Calculated properties

Crystal	Symmetry	System	Theory	Remark	Result
trigonal Cs2I6LiSc	P-3m1, no. 164	valence-band holes	HSE06+SOC	-	Seebeck coefficient at 600 K (doping 1e+18 per cm³) 697 μV/K; Seebeck coefficient at 600 K (doping 1e+19 per cm³) 499 μV/K; Seebeck coefficient at 600 K (doping 1e+20 per cm³) 306 μV/K; Seebeck coefficient at 600 K (doping 1e+21 per cm³) 139 μV/K
chalcopyrite zinc silicon arsenide	-	n-type carriers	r2SCAN+SOC	-	Seebeck coefficient at 600 K (doping 1e+18 per cm³) -606 μV/K; Seebeck coefficient at 600 K (doping 1e+19 per cm³) -409 μV/K; Seebeck coefficient at 600 K (doping 1e+20 per cm³) -224 μV/K; Seebeck coefficient at 600 K (doping 1e+21 per cm³) -95 μV/K
Ba6TeSe2S3	C2/m	holes	r2SCAN+SOC	-	Seebeck coefficient at 600 K (doping 1e+18 per cm³) 575 μV/K; Seebeck coefficient at 600 K (doping 1e+19 per cm³) 377 μV/K; Seebeck coefficient at 600 K (doping 1e+20 per cm³) 188 μV/K; Seebeck coefficient at 600 K (doping 1e+21 per cm³) 64 μV/K
monoclinic sodium hexathiohypodiphosphate	C2/m, no. 12	valence-band holes	HSE06+SOC	-	Seebeck coefficient at 600 K (doping 1e+18 per cm³) 701 μV/K; Seebeck coefficient at 600 K (doping 1e+19 per cm³) 503 μV/K; Seebeck coefficient at 600 K (doping 1e+20 per cm³) 306 μV/K; Seebeck coefficient at 600 K (doping 1e+21 per cm³) 120 μV/K
orthorhombic O7STe2	Pmn21, no. 31	valence-band holes	HSE06+SOC	-	Seebeck coefficient at 600 K (doping 1e+18 per cm³) 704 μV/K; Seebeck coefficient at 600 K (doping 1e+19 per cm³) 506 μV/K; Seebeck coefficient at 600 K (doping 1e+20 per cm³) 311 μV/K; Seebeck coefficient at 600 K (doping 1e+21 per cm³) 135 μV/K
cubic CdLi2Sn	F-43m, no. 216	valence-band holes	r2SCAN+SOC	The undoped crystal's own electrons and holes change the coefficient by 10 μV/K or more up to 10²⁰ per cm³ at 300 K, up to 10²⁰ at 600 K and up to 10²⁰ at 900 K, and the second set's often at heavier doping and lower temperature too. Those values hang on the overlap, and on giving electrons and holes the same relaxation time. r2SCAN can close a real gap. HSE06 gives these bands no gap	Seebeck coefficient at 600 K (doping 1e+18 per cm³) 34 μV/K; Seebeck coefficient at 600 K (doping 1e+19 per cm³) 37 μV/K; Seebeck coefficient at 600 K (doping 1e+20 per cm³) 64 μV/K; Seebeck coefficient at 600 K (doping 1e+21 per cm³) 37 μV/K
orthorhombic Ca3S4Sr	Cmmm, no. 65	valence-band holes	HSE06+SOC	-	Seebeck coefficient at 600 K (doping 1e+18 per cm³) 639 μV/K; Seebeck coefficient at 600 K (doping 1e+19 per cm³) 441 μV/K; Seebeck coefficient at 600 K (doping 1e+20 per cm³) 253 μV/K; Seebeck coefficient at 600 K (doping 1e+21 per cm³) 107 μV/K
monoclinic niobium oxide diiodide	C2, no. 5	valence-band holes	HSE06+SOC	-	Seebeck coefficient at 600 K (doping 1e+18 per cm³) 715 μV/K; Seebeck coefficient at 600 K (doping 1e+19 per cm³) 517 μV/K; Seebeck coefficient at 600 K (doping 1e+20 per cm³) 321 μV/K; Seebeck coefficient at 600 K (doping 1e+21 per cm³) 141 μV/K
orthorhombic calcium orthogermanate	Fddd, no. 70	valence-band holes	HSE06+SOC	-	Seebeck coefficient at 600 K (doping 1e+18 per cm³) 757 μV/K; Seebeck coefficient at 600 K (doping 1e+19 per cm³) 559 μV/K; Seebeck coefficient at 600 K (doping 1e+20 per cm³) 362 μV/K; Seebeck coefficient at 600 K (doping 1e+21 per cm³) 175 μV/K
hexagonal CaPbZn	P63mc, no. 186	valence-band holes	HSE06+SOC	-	Seebeck coefficient at 600 K (doping 1e+18 per cm³) -42 μV/K; Seebeck coefficient at 600 K (doping 1e+19 per cm³) -42 μV/K; Seebeck coefficient at 600 K (doping 1e+20 per cm³) -38 μV/K; Seebeck coefficient at 600 K (doping 1e+21 per cm³) 21 μV/K
monoclinic CaF6Pd2	C2/c, no. 15	valence-band holes	r2SCAN+SOC	The undoped crystal's own electrons and holes change the coefficient by 10 μV/K or more up to 10¹⁹ per cm³ at 900 K, and the second set's often at heavier doping and lower temperature too. Those values hang on the gap, and on giving electrons and holes the same relaxation time. r2SCAN usually makes a gap too narrow. HSE06 gives these bands a gap of 2.71 eV	Seebeck coefficient at 600 K (doping 1e+18 per cm³) 723 μV/K; Seebeck coefficient at 600 K (doping 1e+19 per cm³) 531 μV/K; Seebeck coefficient at 600 K (doping 1e+20 per cm³) 332 μV/K; Seebeck coefficient at 600 K (doping 1e+21 per cm³) 135 μV/K
tetragonal Br5Sn2Tl	I4/mcm, no. 140	n-type carriers	HSE06+SOC	-	Seebeck coefficient at 600 K (doping 1e+18 per cm³) -573 μV/K; Seebeck coefficient at 600 K (doping 1e+19 per cm³) -376 μV/K; Seebeck coefficient at 600 K (doping 1e+20 per cm³) -188 μV/K; Seebeck coefficient at 600 K (doping 1e+21 per cm³) -77 μV/K
monoclinic Bi2GeO5	C2/c, no. 15	valence-band holes	HSE06+SOC	The holes are so heavy that they may hop rather than move in bands, which the calculation assumes	Seebeck coefficient at 600 K (doping 1e+18 per cm³) 793 μV/K; Seebeck coefficient at 600 K (doping 1e+19 per cm³) 594 μV/K; Seebeck coefficient at 600 K (doping 1e+20 per cm³) 396 μV/K; Seebeck coefficient at 600 K (doping 1e+21 per cm³) 195 μV/K
trigonal AuLaMgP2	P3m1, no. 156	valence-band holes	r2SCAN+SOC	The undoped crystal's own electrons and holes change the coefficient by 10 μV/K or more up to 10¹⁸ per cm³ at 600 K and up to 10¹⁹ at 900 K, and the second set's often at heavier doping and lower temperature too. Those values hang on the gap, and on giving electrons and holes the same relaxation time. r2SCAN usually makes a gap too narrow. HSE06 gives these bands a gap of 0.81 eV	Seebeck coefficient at 600 K (doping 1e+18 per cm³) 439 μV/K; Seebeck coefficient at 600 K (doping 1e+19 per cm³) 348 μV/K; Seebeck coefficient at 600 K (doping 1e+20 per cm³) 171 μV/K; Seebeck coefficient at 600 K (doping 1e+21 per cm³) 53 μV/K
YAG (YAG)	-	valence-band holes	HSE	-	Seebeck coefficient at 600 K (doping 1e+18 per cm³) 771 μV/K; Seebeck coefficient at 600 K (doping 1e+19 per cm³) 573 μV/K; Seebeck coefficient at 600 K (doping 1e+20 per cm³) 375 μV/K; Seebeck coefficient at 600 K (doping 1e+21 per cm³) 184 μV/K
HfZr3S8	R-3m	holes	r2SCAN+SOC	The undoped crystal's own electrons and holes change the coefficient by 10 μV/K or more up to 10¹⁸ per cm³ at 900 K, and the second set's often at heavier doping and lower temperature too. Those values hang on the gap, and on giving electrons and holes the same relaxation time. r2SCAN usually makes a gap too narrow. HSE06 gives these bands a gap of 1.60 eV	Seebeck coefficient at 600 K (doping 1e+18 per cm³) 680 μV/K; Seebeck coefficient at 600 K (doping 1e+19 per cm³) 482 μV/K; Seebeck coefficient at 600 K (doping 1e+20 per cm³) 285 μV/K; Seebeck coefficient at 600 K (doping 1e+21 per cm³) 110 μV/K
monoclinic AgBaNbS4	P21/m, no. 11	n-type carriers	HSE06+SOC	-	Seebeck coefficient at 600 K (doping 1e+18 per cm³) -788 μV/K; Seebeck coefficient at 600 K (doping 1e+19 per cm³) -590 μV/K; Seebeck coefficient at 600 K (doping 1e+20 per cm³) -392 μV/K; Seebeck coefficient at 600 K (doping 1e+21 per cm³) -195 μV/K
trigonal AgP2ScSe6	P-31c, no. 163	n-type carriers	HSE06+SOC	-	Seebeck coefficient at 600 K (doping 1e+18 per cm³) -738 μV/K; Seebeck coefficient at 600 K (doping 1e+19 per cm³) -539 μV/K; Seebeck coefficient at 600 K (doping 1e+20 per cm³) -341 μV/K; Seebeck coefficient at 600 K (doping 1e+21 per cm³) -141 μV/K
rhombohedral Ag2GeO6Te	R3, no. 146	valence-band holes	r2SCAN+SOC	The undoped crystal's own electrons and holes change the coefficient by 10 μV/K or more up to 10¹⁸ per cm³ at 600 K and up to 10¹⁹ at 900 K, and the second set's often at heavier doping and lower temperature too. Those values, of which some even have their sign reversed, hang on the gap, and on giving electrons and holes the same relaxation time. r2SCAN usually makes a gap too narrow. HSE06 gives these bands a gap of 1.97 eV	Seebeck coefficient at 600 K (doping 1e+18 per cm³) 764 μV/K; Seebeck coefficient at 600 K (doping 1e+19 per cm³) 612 μV/K; Seebeck coefficient at 600 K (doping 1e+20 per cm³) 414 μV/K; Seebeck coefficient at 600 K (doping 1e+21 per cm³) 216 μV/K
tetragonal BaHf2O6Sr	I-42m, no. 121	valence-band holes	r2SCAN+SOC	-	Seebeck coefficient at 600 K (doping 1e+18 per cm³) 826 μV/K; Seebeck coefficient at 600 K (doping 1e+19 per cm³) 627 μV/K; Seebeck coefficient at 600 K (doping 1e+20 per cm³) 429 μV/K; Seebeck coefficient at 600 K (doping 1e+21 per cm³) 233 μV/K
orthorhombic cadmium chromate	Cmcm, no. 63	n-type carriers	HSE06+SOC	-	Seebeck coefficient at 600 K (doping 1e+18 per cm³) -757 μV/K; Seebeck coefficient at 600 K (doping 1e+19 per cm³) -559 μV/K; Seebeck coefficient at 600 K (doping 1e+20 per cm³) -363 μV/K; Seebeck coefficient at 600 K (doping 1e+21 per cm³) -182 μV/K
monoclinic silicon disulfide	P21/c, no. 14	valence-band holes	HSE06+SOC	-	Seebeck coefficient at 600 K (doping 1e+18 per cm³) 773 μV/K; Seebeck coefficient at 600 K (doping 1e+19 per cm³) 575 μV/K; Seebeck coefficient at 600 K (doping 1e+20 per cm³) 377 μV/K; Seebeck coefficient at 600 K (doping 1e+21 per cm³) 183 μV/K
TlC3H2S	P-1	holes	HSE06+SOC	-	Seebeck coefficient at 600 K (doping 1e+18 per cm³) 714 μV/K; Seebeck coefficient at 600 K (doping 1e+19 per cm³) 516 μV/K; Seebeck coefficient at 600 K (doping 1e+20 per cm³) 318 μV/K; Seebeck coefficient at 600 K (doping 1e+21 per cm³) 122 μV/K
cubic HgMg3Te4	P-43m, no. 215	n-type carriers	HSE06+SOC	-	Seebeck coefficient at 600 K (doping 1e+18 per cm³) -402 μV/K; Seebeck coefficient at 600 K (doping 1e+19 per cm³) -219 μV/K; Seebeck coefficient at 600 K (doping 1e+20 per cm³) -82 μV/K